| Formula | Space group | Theory | Remark | Energy of formation [eV per atom] |
|---|---|---|---|---|
| CrNi5 | P4/mmm | GGA-PBEsol | - | 0.00 |
| La4Pt3AuGe8 | Cm | r²SCAN | - | -0.95 |
| LiSeAsS | Cm | GGA-PBEsol | - | -0.62 |
| Ga3B5N7As | R3m | rVV10 | - | -0.48 |
| SrYCuSe3 | Cmcm | PET-OMAD-S (machine-learned potential) | - | -1.58 |
| PdNi2Sn4 | C2/m | MACE-MPA-0 (machine-learned potential) | - | -0.32 |
| Pd2AgSn | Fm-3m | DFT-LDA | - | -0.41 |
| PbSn2SSe2 | I4/mmm | HSE | doubtful: it includes the strain energy of another functional's geometry | -0.44 |
| RuIrCo3 | Imm2 | SevenNet-0 (machine-learned potential) | - | 0.06 |
| K6Na6Bi3Sb | Cm | GGA-PBEsol | - | -0.40 |
| SrFeRhAs2 | I-4m2 | r²SCAN+rVV10 | doubtful: it includes the strain energy of another functional's geometry | -0.65 |
| K2Ag2ZrTe4 | C222 | SCAN+rVV10 | - | -0.83 |